Computed values

Crystal, System, Functional, Remark, Result
bare Mo(110), "triethylaluminium adsorbed, 1.12 nm² cell", transition-state theory on r2SCAN+rVV10, -, "Arrhenius activation energy of molecular desorption at 250 °C 2.63 eV; log10 of the prefactor of molecular desorption in s⁻¹ at 250 °C 19.9; 150 °C rate constant for desorption as the intact molecule, as log10(k/s⁻¹) -11.4; 250 °C rate constant for desorption as the intact molecule, as log10(k/s⁻¹) -5.4; 350 °C rate constant for desorption as the intact molecule, as log10(k/s⁻¹) -1.4; 450 °C rate constant for desorption as the intact molecule, as log10(k/s⁻¹) 1.5"
gas-phase dissociation Si(nPr)Cl⁻ → Si(nPr)⁻ + Cl, -, ωB97M-V//ωB97X-D3(BJ), not checked against measurements, fragmentation energy at 0 K 4.69 eV
ZnO, "Au_Zn center, off-centre Au configuration, q = -1, n_def = 1 × 10^20 cm^-3, phonon–electron scattering omitted, directional avg.", PBEsol (partly with r2SCAN force constants) + T-matrix and Boltzmann transport, the same calculation in r2SCAN missed its lab check on dopants that give free carriers; the defect's scattering is probably a little low, κ_lat at 300 K with the defect modeled as a pure force-constant perturbation 30.6 W/mK
non-crystalline Al2O3 with an areal fluorine density of 7.2 atoms nm⁻², "reaction HfCl4 → HfCl3* + Cl*, simulation cell cross-section 1.11 nm²", rev-vdW-DF2//r2SCAN+rVV10, r2SCAN+rVV10 missed its lab check on barriers; an unconfirmed saddle; includes a rearrangement of the surface; one patch of a glass that a learned potential made; the slab has a lower form, activation energy from the adsorbed state 0.18 eV
process SbHBr(g) + e⁻ → SbBr(g) + H⁺(g) + 2e⁻, -, r2SCAN-D4//ωB97X-D3(BJ), not checked against measurements, thermodynamic energy threshold E_thr at 0 K 16.08 eV
α-cristobalite SiO2(101) with 4.9 single silanols per nm², "etch step (*CH2)(*O)2SiF + HF(g) + NH3(g) → (*CH2)(*O)SiF2 + *OH + NH3(g) (HF breaking the Si-O back bond, with NH3 as the proton's relay; CH2 in place of one of the site's O neighbours), 1.63 nm² cell", HSE06-D3(BJ)//r2SCAN+rVV10 with a CCSD(T) cluster correction, "r2SCAN+rVV10 missed its lab check on barriers; a better way to the gas may need less; a lower adsorbed state, with the proton already passed, may exist", "overall energy barrier (largest increase from any state to a subsequent one, including desorption) 1.57 eV"
gas-phase reaction SbCl2(NCO) → SbCl2 + NCO, -, PBE0-D3(BJ), not checked against measurements, enthalpy of bond dissociation at 298 K 322.9 kJ mol⁻¹; entropy of reaction at 298 K and 1 bar 158 J/(mol K)
gaseous CH2(SiCl3)2, name: bis(trichlorosilyl)methane, r2SCAN-D4//ωB97X-D3(BJ), -, adiabatic IP 10.29 eV